We ran r2SCAN+rVV10 on initially bare tetragonal SrTiO3(001), SrO-ended, after adsorbing 5.0 HBr per nm² (1.21 nm² cell) (remark: a rebuilt layer, which a real surface needn't reach; from a provisional projection) and found that its mean ICOHP of the intact back bonds to O before the modification (surface Sr bonded to 1 Br of the added atoms) is -0.63 eV and its mean ICOHP of the intact back bonds to O after the modification (surface Sr bonded to 1 Br of the added atoms) is -0.61 eV.